Computed values

LaAu (Cmcm), (001) plane strained biaxially by +1%
functional: MS2
electronic DOS in a window of about ±0.2 eV centered on the Fermi energy: 0.736 states/eV per atom
mean Fermi velocity ⟨v$_{F}$⟩: 4.409 10⁵ m/s